Calculated properties

Q: What does r2SCAN give for an O atom (bonded to 1 In, 1 Ga and 2 Zn; 3.80 Å from the defect) at an O vacancy holding one H (charge +1; as H on metal; the missing O was bonded to 3 Ga; nearest metals Ga at 1.6 Å, Ga at 2.1 Å, Ga at 2.7 Å, Ga at 2.8 Å and In at 3.3 Å) in amorphous InGaZnO$_4$ generated with a cooling rate of 3 K/ps (remark: not checked against measurements; a learned potential made the glass; includes a lasting rearrangement of the glass; without the cell's charged background, about 0.2 eV higher per unit of positive charge; with the core hole its sign may differ)?
A: The initial-state O 1s core-level binding energy shift relative to the O average in the defect-free film is 0.42 eV and the change in the atom's initial-state O 1s binding energy on introducing the defect is 0.16 eV.